Task: estimate the r²SCAN result for HfIrZn (Cmcm).
Answer: atomic volume 16.7 Å3/atom

Q: What does r²SCAN give for AsCoGaO (P4/nmm)?
A: The per-atom electron population of the occupied Co(3d) states is 7.9, the Co 3d-band center vs. E_F (occupied states) is -1.79 eV, the per-atom electron population of the occupied Ga(4s) states is 0.9, the Ga 4s-band center vs. E_F (occupied states) is -5.07 eV, the per-atom electron population of the occupied Ga(4p) states is 1.0 and the Ga 4p-band center vs. E_F (occupied states) is -4.02 eV.

Task: estimate the r²SCAN result for B4MgNi (Cmmm).
Answer: unscreened Drude plasma energy 3.79 eV, lowest unscreened intraband plasma energy over electric-field directions 2.73 eV, lowest plasmon energy ħω_pl 20.98 eV, solar absorptivity of the opaque material 55 %, fraction of daylight transmitted by a 10-nm-thick film 32 % and spectral width of the indefinite-permittivity range 0.00 eV

Q: What does r²SCAN give for Y2PdGeSi (C2/m)?
A: The slope of ln(magnetic moment) vs. ln(volume) is -0.10 and the bulk modulus under hydrostatic loading is 103 GPa.

Task: estimate the r²SCAN result for Mg2Rh5PdB2 (P4/mbm).
Answer: unsigned quadrupole coupling constant (QCC) of Pd 59.6 MHz, highest Pd NQR frequency 17.9 MHz, electric field gradient (EFG) V_zz at boron nuclei 0.52 ×10²¹ V/m², EFG asymmetry parameter η at the B site 0.42, unsigned quadrupole coupling constant (QCC) of B 0.509 MHz and highest B NQR frequency 0.262 MHz

Q: What does r²SCAN give for Au7GaZn3 (C2/m)?
A: The absorption cross section per unit volume of a small sphere in water from 400 to 700 nm is 17 μm²/μm³ and the absorption cross section per unit volume of a small sphere in water from 700 to 1350 nm is 2.5 μm²/μm³.

Task: estimate the r²SCAN result for Au5PdZn2 (Pbam).
Answer: unscreened Drude plasma energy 5.50 eV, lowest unscreened intraband plasma energy over electric-field directions 5.17 eV, localized surface plasmon resonance quality factor −ε_1/ε_2 at 633 nm 0.80, solar absorptivity of the opaque material 30 %, fraction of daylight transmitted by a 10-nm-thick film 32 % and spectral width of the indefinite-permittivity range 0.00 eV

Q: What does r2SCAN+rVV10 give for AuICl2 (Pnma)?
A: The energy above the ground-state hull is 32 meV per atom, the cohesive energy per atom is 2.30 eV per atom, the crystallographic density D_x is 5.50 g cm⁻³ and the SOC-corrected formation energy is -0.332 eV per atom.

Q: What does HSE give for BaErFe4O7 (C2) (remark: 4f moments left out)?
A: The largest unsigned sphere-projected magnetic moment among iron sites is 3.59 Bohr magnetons and the largest unsigned sphere-projected magnetic moment among oxygen sites is 0.22 Bohr magnetons.

Q: What does r²SCAN give for Au2CuPt (R3m)?
A: The (ρλ)_max (worst transport axis) is 12.8 ×10⁻¹⁶ Ω m².

Task: estimate the r²SCAN result for Cu3IrNi4 (P2/c).
Answer: iridium site moment 0.45 Bohr magnetons

Q: What does r2SCAN+rVV10 give for CrCs2LiS4 (Fddd)?
A: The atomic volume is 29.0 Å3/atom.